AuBi2, (111)-oriented film, approximately 8 Å thick, with Sb on the outermost Bi sites; r2SCAN+rVV10; work function Φ: 4.63 eV
LaYC2I2 [Cm, No. 8], 2D sheet, layer count 1; WC (remark: doubtful); work function Φ: 4.53 eV